DFT results

[r²SCAN+D3(BJ)] Zr₂PS₂ (R3̄m): electronic DOS in a window of about ±0.4 eV centered on the Fermi energy = 0.334 states/eV per atom
[PET-MAD-S 1.6 (machine-learned potential)] ScCu₅ (P6/mmm), Zn substituting for Cu (Zn_Cu) (6-fold site), 1 of 30 replaced: ΔE_sub = -0.2 eV
[PBEsol+DMFT] Ta₂Mn₃Si(101̄0) surface (P6₃/mmc), 4.2 Å thick: highest long-lived on-site d-electron moment in the paramagnetic (PM) phase = 2.848 Bohr magnetons, maximum equal-time d-shell moment = 3.177 Bohr magnetons
[r2SCAN] Ta3In (P4/mmm), (110) surface, 12.1 Å film: electronic DOS in a window of about ±0.2 eV centered on the Fermi energy = 0.661 states/eV per atom
[GW (G0W0 from r²SCAN)] BiSbS₃ (C2/m): calculated band gap = 1.6 eV
[PET-OMat-S (machine-learned potential)] Ni₅Ge(100) surface (C2/m), 14.7 Å thick: surface formation energy = 2.2 J m⁻²
[mBEEF] LaTaO₄ (Cmc2₁), Y substituting for Ta (Y_Ta), 1 of 4 replaced (remark: doubtful: it includes the strain energy of another functional's geometry): ΔE_sub = 2.4 eV
[PET-OMat-S (machine-learned potential)] Hf4FePt (P4/mcc), (101) surface, 8.3 Å film: surface formation energy = 1.7 J m⁻²
[PBEsol] CsI₄(001) surface (P2₁/c), 20.4 Å thick: calculated band gap = 1.8 eV
[r²SCAN+SOC] La₂Rh₄GaSn₃ (P4̄m2): electronic DOS in a window of about ±0.4 eV centered on the Fermi energy = 0.662 states/eV per atom
[HSE12+SOC] BiCoO₃(100) surface (Pnma), 10.9 Å thick: calculated Eg^dir = 2.276 eV
[r2SCAN] FeCr₂Se₄ (C2/m): maximum local spin moment = 3.462 Bohr magnetons [experimental value: ordered moment 3.4 μB (monoclinic, for Fe, neutron diffraction)]
[PBEsol] TiMn₂O₆ (P3̄1m), neutral native O interstitial (Oᵢ), periodic cell with 27 atoms (remark: not the ground state): calculated largest energy gap near the Fermi level = 0.751 eV, calculated HOMO-LUMO gap = 0.751 eV
[r2SCAN] Cu2TeSe3 (Cc): separation of the closest pair of atoms = 2.386 Å
[PBEsol] Mn₂GaGe(100) surface (I4mm), 8.1 Å thick (remark: doubtful): surface formation energy = 2.0 J m⁻²
[SOGGA] Nb₁₃Rh₃ (Amm2), neutral missing Nb atom (v_Nb) (site 7 of 7), periodic cell with 32 atoms: electronic DOS in a window of about ±0.4 eV centered on the Fermi energy = 0.917 states/eV per atom
[PBEsol] V₃GaN (Cmcm), neutral missing vanadium atom (Va_V) (site 1 of 2), periodic cell with 30 atoms: electronic DOS in a window of about ±0.4 eV centered on the Fermi energy = 0.757 states/eV per atom
[r²SCAN+SOC] PtAg2Cu3 (Cm), Au substituting for Pt, 1 in 9 (remark: doubtful: it includes the strain energy of another functional's geometry): ΔE_sub = 0.4 eV
[MACE-MPA-0 (machine-learned potential)] Mg₂Ir₃Zn₃ (Amm2) (remark: without LO-TO splitting): top zone-centre optical mode = 320 cm-1
[PBEsol] Pb5Se4Te (Immm): atomic volume = 29 Å^3/atom
[BEEF-vdW] VNi₃, film with its surfaces parallel to the (101̄0) planes, slab thickness of about 8 Å: vacuum work function = 4.9 eV
[r2SCAN] FeGeOS(010) surface (P2₁2₁2₁), 3.6 Å thick: magnetization M = 0.6 μB/atom
[PBEsol] LaRh₂CoGa₄ (R3̄m): bulk modulus K = 124 GPa
[AM05] Ca₂Ta₃NbRu₆ (I4mm) (remark: doubtful: it includes the strain energy of another functional's geometry): CaNb₂Ru₃–CaTa₂Ru₃ mixing energy (P4/mmm endmembers as reference) = 0.729 meV/atom